β-W, (110) plane strained biaxially by +2.4%; GGA-PBEsol; density of states within about 0.2 eV of the Fermi level 0.332 states/eV per atom; energy relative to the unstrained cell 28.80 meV/atom; mean in-plane stress, positive in tension 11.68 GPa
iron boride (FeB₂) [P6/mmm, hexagonal], lattice fixed to that of MoB₂; HSE06 hybrid DFT; density of states within about 0.2 eV of the Fermi level 0.201 states/eV per atom; spin polarisation near the Fermi level -52.69 %; largest spin moment on one atom 3.497 μB
A15 Cr₃Si; OFR2; density of states within about 0.2 eV of the Fermi level 0.672 states/eV per atom
Y₄RuAg₃ intermetallic [P4/mmm, tetragonal]; WC; density of states within about 0.2 eV of the Fermi level 0.757 states/eV per atom
InB₂P₃ [P3m1, trigonal]; HISS; density of states within about 0.2 eV of the Fermi level 0.155 states/eV per atom
TaNbMo2P4 [Pmm2]; r2SCAN meta-GGA; density of states within about 0.2 eV of the Fermi level 0.412 states/eV per atom
BiSbAs₂ [R3m, rhombohedral], uniaxially strained by +1% along [11̄00], zero transverse strain; rVV10; density of states within about 0.2 eV of the Fermi level 0.173 states/eV per atom; energy relative to the unstrained cell 0.695 meV/atom; uniaxial stress, positive in tension 0.754 GPa
Fe₂PtPd intermetallic [P4/mmm, tetragonal], (001) plane strained biaxially by +1.6%; HISS (remark: doubtful: it relaxed to a cell whose proportions differ from the given one's by over 8%); density of states within about 0.2 eV of the Fermi level 0.260 states/eV per atom; spin polarisation near the Fermi level -40.07 %; largest spin moment on one atom 3.598 μB; energy relative to the unstrained cell 4.024 meV/atom; mean in-plane stress, positive in tension 2.779 GPa